Computed values

- Ba2PI (R-3m), neutral barium-site vacancy (V_Ba), 28-atom cell: r2SCAN meta-GGA (remark: doubtful) largest on-site spin moment 0.474 μ_B
- orthorhombic V2O5 (Pmmn): DFT (PBEsol) (remark: doubtful: it includes the strain energy of another functional's geometry) enthalpy of formation -2.3 eV atom⁻¹; vs experimental value: formation enthalpy -370.6 kcal/mol (298.15 K)
- CaZnF5 (C2/c), substitutional cadmium impurity at the zinc site (Cd_Zn), 1 in 4: r2SCAN meta-GGA near-Fermi-level density of states (DOS, window half-width ≈ 0.4 eV) 0.540 states/eV per atom
- In2GaP2Sb (Cm), (010) surface, 4.2 Å film: HSE06 hybrid DFT electron affinity 3.4 eV
- CdI2-type SiS2, substitutional nickel impurity at the silicon site (Ni_Si), 1 in 9: SCAN (remark: doubtful: it includes the strain energy of another functional's geometry) substitutional energy 0.6 eV
- ordered Mg0.5Hg0.5Se0.25S0.75 (Pm): DFT (PBEsol) VRH shear modulus G 16.14 GPa, Hill Young's modulus EH 44.12 GPa, frequency of the highest optical mode at Γ in the computed cell 344.6 1/cm, mixing energy relative to MgHgSe2 and MgHgS2 in the Pmn21 structure 14.80 meV/atom, Poisson's ratio from the Hill-averaged bulk and shear moduli 0.367, longitudinal wave velocity of the polycrystalline aggregate 3.833 km/s
- ZrNi2In5(100) surface (I4/mmm), 4.3 Å film: HSE06 hybrid DFT (remark: doubtful: it includes the strain energy of another functional's geometry) specific surface energy 1.2 J/m²
- Rb4OBr2(100) surface (I4/mmm), 10.8 Å film: r2SCAN meta-GGA specific surface energy 0.2 J/m²
- CaPdAl2Ge (Fmm2): HSE06 hybrid DFT near-Fermi-level density of states (DOS, window half-width ≈ 0.4 eV) 0.188 states/eV per atom
- BaLaAlS4 (P21/m), Zr substituting for La, 1 in 4: DFT (PBEsol) (remark: doubtful) cell spin magnetic moment 0.556 μ_B, largest on-site spin moment 0.251 μ_B
- SrBe2P2 (I4/mmm), neutral phosphorus on the beryllium site (P_Be), 25-atom cell: r2SCAN meta-GGA average displacement of first-nearest-neighbor atoms away from the defect site 0.076 angstrom, largest displacement magnitude among host-lattice atoms 0.117 angstrom
- La8GeTe4S3 (R-3m), neutral tellurium-site vacancy (V_Te) (site 1 of 2), 32-atom cell: r2SCAN meta-GGA average displacement of first-nearest-neighbor atoms away from the defect site -0.061 angstrom, largest displacement magnitude among host-lattice atoms 0.091 angstrom
- Ni3Si(100) surface (I4/mmm), 3.5 Å film: r2SCAN meta-GGA specific surface energy 2.3 J/m²
- CrAg8(001) surface (I4/mmm), 6.1 Å film: r2SCAN meta-GGA total magnetic moment per atom 0.5 Bohr magnetons per atom
- Sr2AgAuO4 (C2/m), neutral fluorine interstitial defect (F_i), 24-atom cell, from the pure elements: DFT (PBEsol) defect formation enthalpy ΔHf -1.2 eV
- Mo3SnS7Te (P3m1), substitutional vanadium impurity at the molybdenum site (site 1 of 3), 1 in 9: r2SCAN+rVV10 unit-cell parameter a 3.327 angstrom, cell parameter along the c axis 24.83 angstrom, mean distance between the dopant and its 6 nearest neighbours 2.390 angstrom, change in average atomic volume -0.755 %
- La4IrPdTe2 (P2/m), neutral tellurium on the iridium site (Te_Ir), 32-atom cell, from the pure elements: HSE06 hybrid DFT (remark: doubtful: it includes the strain energy of another functional's geometry) defect formation enthalpy ΔHf -2.1 eV
- LiO(001) surface (Pnma), 15.4 Å film: HSE06 hybrid DFT electron affinity 1.0 eV
- Zr2MoRh (Fm-3m): OFR2 near-Fermi-level density of states (DOS, window half-width ≈ 0.2 eV) 0.820 states/eV per atom, average band velocity magnitude at EF 3.795 10⁵ m/s
- Li2HCl (R-3m): PET-OMat-S+D3(BJ) (machine-learned potential) (remark: without LO-TO splitting) maximum zone-center phonon frequency (no LO-TO splitting) 800 1/cm
- ζ-Nb2O5, substitutional germanium impurity at the niobium site (Ge_Nb), 1 in 8: optB86b-vdW (remark: doubtful: it includes the strain energy of another functional's geometry) substitutional energy 6.3 eV
- Ru2B3 (P63/mmc), substitutional nitrogen impurity at the boron site (N_B) (6-fold site), 1 in 24: HSE06 hybrid DFT substitutional energy 3.1 eV
- MgWRh6 (P4/mmm), substitutional calcium impurity at the magnesium site (Ca_Mg), 1 in 4: r2SCAN meta-GGA near-Fermi-level density of states (DOS, window half-width ≈ 0.4 eV) 0.807 states/eV per atom
- anti-K2NiF4-type Ca4Bi2O, substitutional sulfur impurity at the oxygen site (S_O), 1 in 5: r2SCAN meta-GGA unit-cell parameter a 4.808 angstrom, cell parameter along the c axis 16.62 angstrom, mean distance between the dopant and its 4 nearest neighbours 2.621 angstrom, change in average atomic volume 3.746 %
- LiTl2TiCl6(10-10) surface (P-3m1), 17.8 Å film: HSE06 hybrid DFT ionization potential 5.9 eV
- GdCuO2, (11-20) film, about 7 Å thick (on the ordered crystal's own axes), with Ga for the outermost Gd: HISS total magnetic moment per atom 0.9 Bohr magnetons per atom
- Ti2CoNi2Si4 (P3m1): r2SCAN meta-GGA near-Fermi-level density of states (DOS, window half-width ≈ 0.2 eV) 0.282 states/eV per atom
- Ti2TaCo3(101) surface (P4/mmm), 8.2 Å film: r2SCAN meta-GGA near-Fermi-level density of states (DOS, window half-width ≈ 0.2 eV) 0.801 states/eV per atom
- Pt2GeSi (Pmc21), (010) surface, 12.0 Å film: MACE-MPA-0 (machine-learned potential) specific surface energy 1.6 J/m²
- LaScRhSi2 (I-4m2): HISS near-Fermi-level density of states (DOS, window half-width ≈ 0.2 eV) 0.371 states/eV per atom
- ordered Zr0.75Ti0.25Se2 (R-3m): rVV10 near-Fermi-level density of states (DOS, window half-width ≈ 0.4 eV) 0.200 states/eV per atom, VRH shear modulus G 13.80 GPa, Hill Young's modulus EH 36.42 GPa, c11 100.5 GPa, c12 23.80 GPa, c13 12.45 GPa
- Ta4Ga2N(100) surface (Pbam), 10.8 Å film: r2SCAN meta-GGA ⟨dNN⟩ 2.286 angstrom, slab thickness between the outermost nuclei 9.695 angstrom, shortest nearest-neighbor distance 2.105 angstrom